Se65Ge30As5 glass
functional: r2SCAN+rVV10
remark: a learned potential made the glass; this method failed its lab check; its conductivities tend to be low
thermal conductivity (Allen-Feldman, 300 K): 0.156 W/(m·K)
thermal diffusivity (300 K): 0.123 mm²/s

Al2O3-La2O3-SrO glass (18.2 mol% SrO and 10.9 mol% La2O3, balance Al2O3)
functional: r2SCAN+rVV10
remark: a learned potential made the glass; this method failed its lab check; its conductivities tend to be low
thermal conductivity (Allen-Feldman, 300 K): 1.04 W/(m·K)
thermal diffusivity (300 K): 0.458 mm²/s

Al2O3-B2O3-SiO2-SrO glass (26.4 mol% SiO2, 20.7 mol% B2O3 and 8.3 mol% SrO, balance Al2O3)
functional: r2SCAN+rVV10
remark: a learned potential made the glass; this method failed its lab check; its conductivities tend to be low
thermal conductivity (Allen-Feldman, 300 K): 0.931 W/(m·K)
thermal diffusivity (300 K): 0.448 mm²/s

amorphous In67Ga33 oxide
functional: r2SCAN+rVV10
remark: a learned potential made the glass; this method failed its lab check; its conductivities tend to be low
thermal conductivity (Allen-Feldman, 300 K): 0.757 W/(m·K)
thermal diffusivity (300 K): 0.304 mm²/s

HfO2-La2O3 glass (25 mol% La2O3, balance HfO2)
functional: r2SCAN+rVV10
remark: a learned potential made the glass; this method failed its lab check; its conductivities tend to be low
thermal conductivity (Allen-Feldman, 300 K): 0.752 W/(m·K)
thermal diffusivity (300 K): 0.324 mm²/s

Al2O3-La2O3-Y2O3 glass (18 mol% La2O3 and 18 mol% Y2O3, balance Al2O3)
functional: r2SCAN+rVV10
remark: a learned potential made the glass; this method failed its lab check; its conductivities tend to be low
thermal conductivity (Allen-Feldman, 300 K): 0.924 W/(m·K)
thermal diffusivity (300 K): 0.403 mm²/s

amorphous Ta57Al43 oxide
functional: r2SCAN+rVV10
remark: a learned potential made the glass; this method failed its lab check; its conductivities tend to be low
thermal conductivity (Allen-Feldman, 300 K): 0.749 W/(m·K)
thermal diffusivity (300 K): 0.331 mm²/s

amorphous Ge41As20Te39
functional: r2SCAN+rVV10
remark: a learned potential made the glass; this method failed its lab check; its conductivities tend to be low
thermal conductivity (Allen-Feldman, 300 K): 0.164 W/(m·K)
thermal diffusivity (300 K): 0.121 mm²/s

Si0.28Sr0.26Al0.23Zr0.23O0.75N0.59 glass
functional: r2SCAN+rVV10
remark: a learned potential made the glass; this method failed its lab check; its conductivities tend to be low
thermal conductivity (Allen-Feldman, 300 K): 0.728 W/(m·K)
thermal diffusivity (300 K): 0.352 mm²/s

amorphous Si65B35 oxide
functional: r2SCAN+rVV10
remark: a learned potential made the glass; this method failed its lab check; its conductivities tend to be low
thermal conductivity (Allen-Feldman, 300 K): 0.812 W/(m·K)
thermal diffusivity (300 K): 0.506 mm²/s

ZnO-SnO2-GeO2-Al2O3 glass (28.9 mol% SnO2, 19.3 mol% GeO2 and 7 mol% Al2O3, balance ZnO)
functional: r2SCAN+rVV10
remark: a learned potential made the glass; this method failed its lab check; its conductivities tend to be low
thermal conductivity (Allen-Feldman, 300 K): 0.781 W/(m·K)
thermal diffusivity (300 K): 0.307 mm²/s

Se47Te22Si18Ge13 glass
functional: r2SCAN+rVV10
remark: a learned potential made the glass; this method failed its lab check; its conductivities tend to be low
thermal conductivity (Allen-Feldman, 300 K): 0.138 W/(m·K)
thermal diffusivity (300 K): 0.115 mm²/s

In2O3-MgO glass (46.2 mol% MgO, balance In2O3)
functional: r2SCAN+rVV10
remark: a learned potential made the glass; this method failed its lab check; its conductivities tend to be low
thermal conductivity (Allen-Feldman, 300 K): 0.824 W/(m·K)
thermal diffusivity (300 K): 0.322 mm²/s

SiO2-MgO-Al2O3 glass (36 mol% MgO and 16.3 mol% Al2O3, balance SiO2)
functional: r2SCAN+rVV10
remark: a learned potential made the glass; this method failed its lab check; its conductivities tend to be low
thermal conductivity (Allen-Feldman, 300 K): 1.13 W/(m·K)
thermal diffusivity (300 K): 0.517 mm²/s

amorphous Si57Al43 oxide
functional: r2SCAN+rVV10
remark: a learned potential made the glass; this method failed its lab check; its conductivities tend to be low
thermal conductivity (Allen-Feldman, 300 K): 0.985 W/(m·K)
thermal diffusivity (300 K): 0.521 mm²/s

amorphous Ge30Si28Se42
functional: r2SCAN+rVV10
remark: a learned potential made the glass; this method failed its lab check; its conductivities tend to be low
thermal conductivity (Allen-Feldman, 300 K): 0.223 W/(m·K)
thermal diffusivity (300 K): 0.153 mm²/s

Si0.36Al0.35Hf0.29O1.33N0.33 glass
functional: r2SCAN+rVV10
remark: a learned potential made the glass; this method failed its lab check; its conductivities tend to be low
thermal conductivity (Allen-Feldman, 300 K): 0.806 W/(m·K)
thermal diffusivity (300 K): 0.364 mm²/s

SnO2-Ga2O3-ZnO glass (15.6 mol% Ga2O3 and 10.4 mol% ZnO, balance SnO2)
functional: r2SCAN+rVV10
remark: a learned potential made the glass; this method failed its lab check; its conductivities tend to be low
thermal conductivity (Allen-Feldman, 300 K): 0.837 W/(m·K)
thermal diffusivity (300 K): 0.333 mm²/s

Te40Si36Ge24 glass
functional: r2SCAN+rVV10
remark: a learned potential made the glass; this method failed its lab check; its conductivities tend to be low
thermal conductivity (Allen-Feldman, 300 K): 0.163 W/(m·K)
thermal diffusivity (300 K): 0.124 mm²/s

Se71Ge23In6 glass
functional: r2SCAN+rVV10
remark: a learned potential made the glass; this method failed its lab check; its conductivities tend to be low
thermal conductivity (Allen-Feldman, 300 K): 0.140 W/(m·K)
thermal diffusivity (300 K): 0.109 mm²/s

amorphous Ta37Hf36Sc27 oxide
functional: r2SCAN+rVV10
remark: a learned potential made the glass; this method failed its lab check; its conductivities tend to be low
thermal conductivity (Allen-Feldman, 300 K): 0.780 W/(m·K)
thermal diffusivity (300 K): 0.323 mm²/s

Si0.67H0.33 glass (2.074 g/cc)
functional: r2SCAN+rVV10
remark: a learned potential made the glass; this method failed its lab check; its conductivities tend to be low
thermal conductivity (Allen-Feldman, 300 K): 0.551 W/(m·K)
thermal diffusivity (300 K): 0.314 mm²/s

Se50As35Ge15 glass
functional: r2SCAN+rVV10
remark: a learned potential made the glass; this method failed its lab check; its conductivities tend to be low
thermal conductivity (Allen-Feldman, 300 K): 0.153 W/(m·K)
thermal diffusivity (300 K): 0.112 mm²/s

Al2O3-doped Ta2O5 glass (15 mol% Al2O3)
functional: r2SCAN+rVV10
remark: a learned potential made the glass; this method failed its lab check; its conductivities tend to be low
thermal conductivity (Allen-Feldman, 300 K): 0.671 W/(m·K)
thermal diffusivity (300 K): 0.307 mm²/s